Simulation summary

Hf3TeSe5 (P31m) by r2SCAN+rVV10 -> net magnetization 0.00 Bohr magnetons per atom
rhombohedral PbBi<sub>2</sub>S<sub>4</sub> (R-3m, rhombohedral) by DFT-r2SCAN -> net magnetization 0.00 Bohr magnetons per atom
cubic TlTe<sub>3</sub> (Im-3m, cubic) by r2SCAN+rVV10 -> net magnetization 0.00 Bohr magnetons per atom
SnRe2O6 (P-31m) by DFT-r2SCAN -> net magnetization 0.00 Bohr magnetons per atom
Na4Al3Ge3O12Br (P-43n) by DFT-r2SCAN -> net magnetization 0.00 Bohr magnetons per atom
GeSe (Cmcm) by r2SCAN+rVV10 -> net magnetization 0.00 Bohr magnetons per atom
K2Ba4Sn7Sb2O24 (C2/m) by DFT-r2SCAN -> net magnetization 0.00 Bohr magnetons per atom
orthorhombic NaGaAs<sub>4</sub> (Pnma, orthorhombic) by r2SCAN+rVV10 -> net magnetization 0.00 Bohr magnetons per atom
rhombohedral Tl<sub>2</sub>CaS<sub>2</sub> (R-3m, rhombohedral) by rev-vdW-DF2 -> net magnetization 0.00 Bohr magnetons per atom
orthorhombic perovskite SrPbO<sub>3</sub> by DFT-HSE06 -> net magnetization 0.00 Bohr magnetons per atom
tetragonal Li<sub>3</sub>MgSi<sub>4</sub> (P4<sub>1</sub>, tetragonal) by DFT-r2SCAN -> net magnetization 0.00 Bohr magnetons per atom
CoTe5 (P-3m1) by r2SCAN+rVV10 -> net magnetization 0.00 Bohr magnetons per atom
CuTiO3 (Ibca) by r2SCAN+U -> net magnetization 0.00 Bohr magnetons per atom
Ba2BiTe (C2/m) by r2SCAN+rVV10 -> net magnetization 0.00 Bohr magnetons per atom
triclinic ordered Cu<sub>3</sub>AlGe<sub>0.75</sub>Si<sub>0.25</sub>S<sub>5</sub> (P1, triclinic) by DFT-r2SCAN -> net magnetization 0.00 Bohr magnetons per atom
rhombohedral Ba<sub>13</sub>La<sub>2</sub>Ti<sub>16</sub>O<sub>48</sub> (R3m, rhombohedral) by DFT-r2SCAN -> net magnetization 0.00 Bohr magnetons per atom
monoclinic Na<sub>2</sub>LaAg(BO<sub>3</sub>)<sub>2</sub> (P2<sub>1</sub>/c, monoclinic) by DFT-HSE06 -> net magnetization 0.00 Bohr magnetons per atom
monoclinic GeSbTe<sub>3</sub> (Pc, monoclinic) by DFT-HSE06 -> net magnetization 0.00 Bohr magnetons per atom
tetragonal CaCo<sub>2</sub>B<sub>2</sub> (I4/mmm, tetragonal) by DFT-r2SCAN -> net magnetization 0.00 Bohr magnetons per atom
cubic LaRu<sub>3</sub>C (Pm-3m, cubic) by r2SCAN+rVV10 -> net magnetization 0.00 Bohr magnetons per atom
cubic K<sub>2</sub>Sn<sub>2</sub>O<sub>3</sub> by DFT-r2SCAN -> net magnetization 0.00 Bohr magnetons per atom
Pb2AlTaO6 (Fm-3m) by DFT-HSE06 -> net magnetization 0.00 Bohr magnetons per atom
CuScO3 (Pnma) by r2SCAN+U+rVV10 -> net magnetization 0.00 Bohr magnetons per atom
CoAg3 (P4/nmm) by DFT-r2SCAN (remark: the magnetic order is undecided) -> net magnetization 0.48 Bohr magnetons per atom
Ba5Pd4Cu4 (R-3m) by r2SCAN+rVV10 -> net magnetization 0.00 Bohr magnetons per atom
tetragonal Sc<sub>2</sub>MgIr<sub>2</sub>Sb<sub>2</sub> (I-42d, tetragonal) by DFT-r2SCAN -> net magnetization 0.00 Bohr magnetons per atom
rhombohedral ZnGaSbTe (R3m, rhombohedral) by r2SCAN+rVV10 -> net magnetization 0.00 Bohr magnetons per atom
monoclinic Cs<sub>3</sub>GaO<sub>3</sub> (C2/m, monoclinic) by r2SCAN+U -> net magnetization 0.00 Bohr magnetons per atom
monoclinic SiTe (C2/m, monoclinic) by r2SCAN+rVV10 -> net magnetization 0.00 Bohr magnetons per atom
hexagonal Sc<sub>4</sub>SiB<sub>4</sub>S (P-6m2, hexagonal) by DFT-r2SCAN -> net magnetization 0.00 Bohr magnetons per atom
NaBi2SbO6 (Pa-3) by r2SCAN+U -> net magnetization 0.00 Bohr magnetons per atom
rhombohedral K<sub>2</sub>Ge<sub>2</sub>O<sub>3</sub> (R-3m, rhombohedral) by r2SCAN+rVV10 -> net magnetization 0.00 Bohr magnetons per atom